DFT results

Within r2SCAN meta-GGA, Cu₂Ga₂SSe₄Zn (space group Cm) is found to have an absorption edge at α = 10 μm⁻¹ of 2.089 eV, a reflectivity R(λ = 589 nm) of 28.20 %, a RI at 589 nm of 3.184, a 589 nm extinction coefficient of 0.482, a RI at 193 nm of 2.247 and a 193 nm extinction coefficient of 2.115. Cu substituting for Fe (site 2 of 3) in Fe3Pt4Ni (space group Pmma) (1 in 12) was studied in r2SCAN+rVV10, where its spin polarisation of the electronic states near the Fermi level equals -47.39 %, its total spin magnetic moment of the cell equals 45.57 μB and its largest local magnetic moment (spin contribution) equals 3.415 μB. The point defect Ge_C (4-fold site) in C₂Ca-III (substitution level 1/48) was studied in r2SCAN meta-GGA, where its substitution energy E_sub equals 2.61 eV. The point defect V_Ag× (site 5 of 7) in Ag₁₄PdPt (space group Amm2) (32-atom supercell) was studied in r2SCAN meta-GGA, where its average outward displacement of the defect's nearest neighbors equals -0.032 Å and its maximum host-atom displacement equals 0.079 Å. Ta2MnFe (space group P4/mmm) was studied in DFT-LDA, where its calculated bandgap energy equals 0.00 eV. C₅MoTi₄ (space group R3̄m) was studied in OFR2 (remark: doubtful: it includes the strain energy of another functional's geometry), where its formation energy per atom equals -0.87 eV atom⁻¹. Ga₂PdRu (space group P4/mmm) was studied in r2SCAN+SOC, where its volume equals 13.9 Å^3/atom. an Al₂Pd₃Zn₂(0001) slab (space group R3̄m) (slab thickness = 20.4 Å) was studied in HSE06 hybrid DFT, where its calculated bandgap energy equals 0.00 eV. Co₁₁PbSi₄ (space group Pm3̄m) was studied in DFT-LDA (remark: doubtful: the cell and its end members may not have kept one structure), where its E_mix (ref. Co₁₁Si₅ and Co₁₁Pb₅, both Pm3̄m) equals 105.5 meV atom⁻¹. Within DFT (PBEsol), the point defect Pd_Pb in rock salt PbSe (space group Fm3̄m) (substitution level 1/16) (remark: doubtful) is found to have a substitution energy E_sub of 1.81 eV. Within DFT-LDA, the (001) surface of LaScO3 (space group P21/m) (19.2 Å film) is found to have a conduction band minimum below the vacuum level of 2.24 eV. The point defect V_K× (site 1 of 2) in K₃O₉Ta₂Zr (space group P3̄m1) (45-atom supercell, elemental reference states) was studied in HSE06 hybrid DFT (remark: doubtful: it includes the strain energy of another functional's geometry), where its formation energy equals 5.44 eV.